DFT results

Calculations on monoclinic Tl2SnCl4F2 in C2/m with r2SCAN+rVV10 shifted to the HSE06 gap yield a refractive index at 589 nm (at 12° from a) of 1.91, a refractive index at 589 nm (along b) of 1.94 and a refractive index at 589 nm (at 54° from c) of 1.95.
Calculations on tetragonal RbCaSb in P4/nmm with r2SCAN+rVV10 shifted to the HSE06 gap yield a refractive index at 589 nm (across c) of 2.87 and a refractive index at 589 nm (along c) of 2.90.
Calculations on orthorhombic KHgPuS3 in Cmcm with r2SCAN+rVV10 shifted to the HSE06 gap yield a refractive index at 589 nm (along a) of 2.76, a refractive index at 589 nm (along b) of 2.34 and a refractive index at 589 nm (along c) of 2.75.
With r2SCAN shifted to the HSE06 gap, we obtain for tetragonal K3TcH8 in I-42m a refractive index at 589 nm (across c) of 1.82 and a refractive index at 589 nm (along c) of 1.80.
Calculations on Ca2AgCuF8 in P-1 with r2SCAN shifted to the HSE06 gap yield a refractive index at 589 nm (at 48° from b) of 1.49, a refractive index at 589 nm (at 45° from a) of 1.62 and a refractive index at 589 nm (at 42° from b) of 1.66.
Calculations on triclinic C28H28CuN14 in P-1 with r2SCAN+rVV10 shifted to the HSE06 gap yield a refractive index at 589 nm (at 41° from b) of 1.71, a refractive index at 589 nm (at 32° from c) of 1.73 and a refractive index at 589 nm (at 30° from a) of 1.85.
With r2SCAN+rVV10 shifted to the HSE06 gap, we obtain for Rb2PbSnBr6 in P21/c a refractive index at 589 nm (at 3° from a) of 2.31, a refractive index at 589 nm (along b) of 2.31 and a refractive index at 589 nm (nearly perpendicular to the ab plane) of 2.34.
With r2SCAN+U shifted to the HSE06 gap, we obtain for Sr3Mn2O7 in I4/mmm a refractive index at 589 nm (across c) of 2.62 and a refractive index at 589 nm (along c) of 2.51.
With r2SCAN+rVV10 shifted to the HSE06 gap, we obtain for Rb3TlNp3S8 in R-3m a refractive index at 589 nm (across c) of 2.65 and a refractive index at 589 nm (along c) of 2.42.
With r2SCAN shifted to the HSE06 gap + SOC, we obtain for tetragonal Cs2PbCl2F2 in I4/mmm a refractive index at 589 nm (across c) of 1.75 and a refractive index at 589 nm (along c) of 1.87.
With r2SCAN shifted to the HSE06 gap, we obtain for monoclinic strontium hexahydroxocuprate(II) (Sr2Cu(OH)6) in P21/c a refractive index at 589 nm (at 19° from a) of 1.67, a refractive index at 589 nm (along b) of 1.68 and a refractive index at 589 nm (at 15° from c) of 1.70.
With r2SCAN shifted to the HSE06 gap, we obtain for monoclinic Ag5Zn2F12 in C2/m a refractive index at 589 nm (along b) of 1.98, a refractive index at 589 nm (at 36° from c) of 1.49 and a refractive index at 589 nm (at 50° from a) of 1.74.
With r2SCAN+rVV10 shifted to the HSE06 gap, we obtain for hexagonal CsRbNaBi in P63mc a refractive index at 589 nm (across c) of 3.05 and a refractive index at 589 nm (along c) of 3.28.
Calculations on monoclinic SrZnCmRuO6 in Pc with r2SCAN shifted to the HSE06 gap yield a refractive index at 589 nm (nearly perpendicular to the bc plane) of 2.56, a refractive index at 589 nm (at 3° from c) of 2.61 and a refractive index at 589 nm (along b) of 2.63.
Calculations on chalcopyrite-type LiPN2 with r2SCAN shifted to the HSE06 gap yield a refractive index at 589 nm (across c) of 1.99 and a refractive index at 589 nm (along c) of 2.01.
Calculations on rhombohedral thallic iodate (Tl(IO3)3) in R-3 with r2SCAN+rVV10 shifted to the HSE06 gap yield a refractive index at 589 nm (across c) of 2.22 and a refractive index at 589 nm (along c) of 2.10.